{"formula": "Ca3MgTe8", "sg": "#148", "xc": "DFT (PBEsol)", "remark": "doubtful", "electron effective mass [m_e]": 0.59}
{"formula": "ZnIn2Te3Se", "sg": "#8", "xc": "PBE+D3(BJ)", "remark": "doubtful", "electron effective mass [m_e]": 0.09}
{"formula": "MgCdZn2O4", "sg": "#156", "xc": "DFT (PBEsol)", "electron effective mass [m_e]": 0.15}
{"formula": "SbI3Cl5F3", "sg": "#1", "xc": "r²SCAN+D3(BJ)-ATM", "electron effective mass [m_e]": 1.75}
{"formula": "Nb2O5", "sg": "P21/m", "xc": "PBE+D3(BJ)", "remark": "doubtful", "electron effective mass [m_e]": 1.03, "measured": "Nb2O5 (α): electron mass 4 m_e (oxygen-deficient, n-type, Seebeck effect)"}
{"formula": "MgSnSiO5", "sg": "#38", "xc": "DFT (r2SCAN)", "electron effective mass [m_e]": 0.38}
{"formula": "CrSiTe3 (chromium silicon telluride)", "sg": "#148", "case": "nanosheet, layer count 2", "xc": "PBE+D3(BJ)", "electron effective mass [m_e]": 0.61}
{"formula": "Y2HfZrO7", "sg": "#74", "xc": "PW91", "electron effective mass [m_e]": 0.70}
{"formula": "ordered W0.5Mo0.5Te2", "sg": "#51", "case": "nanosheet, number of layers: 1", "xc": "rev-vdW-DF2", "electron effective mass [m_e]": 0.46}
{"formula": "Al6As2PSb3", "sg": "#157", "xc": "DFT (PBE)", "remark": "doubtful: the gap is so narrow that the bands may be inverted", "electron effective mass [m_e]": 0.11}
{"formula": "Hf2ZrSnO8", "sg": "#1", "xc": "DFT (PBEsol)", "electron effective mass [m_e]": 1.32}
{"formula": "Al5In3Ga2As10", "sg": "#6", "xc": "DFT (PBEsol)", "electron effective mass [m_e]": 0.05}
{"formula": "SnPtSSe3", "sg": "Pm", "case": "sheet, 2 layers", "xc": "r²SCAN+rVV10", "electron effective mass [m_e]": 0.94}
{"formula": "AlNbO4", "sg": "Cmmm", "xc": "DFT (r2SCAN)", "electron effective mass [m_e]": 0.92}
{"formula": "YTaO4 (yttrium tantalate)", "sg": "#119", "xc": "DFT (PBE)", "remark": "doubtful", "electron effective mass [m_e]": 0.50}
{"formula": "TaFeBi", "sg": "#216", "xc": "DFT (r2SCAN)", "electron effective mass [m_e]": 0.38}